First-principles data

monoclinic YLaC$_{4}$ (No. 12)
functional: r2SCAN
unscreened plasma frequency: 5.72 eV
root-mean-square Fermi velocity: 8.13 ×10⁵ m/s
resistivity–mean free path product (ρλ): 12.9 ×10⁻¹⁶ Ω m²
smallest intraband plasma frequency: 5.14 eV
highest plasma frequency ω$_{p}$ in any direction: 6.59 eV
product of bulk resistivity and mean free path (ρ$_{0λ}$) along the optimal axis: 10.1 ×10⁻¹⁶ Ω m²